Computed values

## Al4GaN4As (I-4m2), +1.5% uniaxial strain along [001]
r2SCAN+rVV10 results
cell volume per atom: 12 Å³/atom